| formula | system | functional | remark | log10 of the equilibrium fractional coverage by the intact molecule, ignoring reactions (250 °C) |
|---|---|---|---|---|
| amorphous SiO2 with 4.1 OH per nm², carrying the product of O-H* + Mo(PhEt)2 → O-Mo(PhEt)(PhEt·H)* | H2 adsorbed, 1.45 nm² cell, gas at 10 Pa | transition-state theory on optB88-vdW//r²SCAN+rVV10 | not checked against measurements; one patch of a glass that a learned potential made; the precursor's own reaction is doubtful; the slab has a lower form | -7.5 |